Simulation summary

According to r²SCAN+rVV10, the reaction [S]* + Hf(OtBu)4 → OtBu* + [S]Hf(OtBu)3* (Hf(OtBu)4 = tetrakis(tert-butoxo)hafnium) at a full inhibitor layer of butanethiol (bound by BuSH → C4H9* + S* + ½ H2; 2.7 per nm²) on clean W(110) surface (1.48 nm² cell) has a Bader charge of the reacting W atom at the transition state of 0.42 e, a Bader charge of the reacting S atom at the transition state of -1.04 e, a Bader charge of the reacting Hf atom at the transition state of 2.58 e and a Bader charge of the reacting O atom at the transition state of -1.18 e.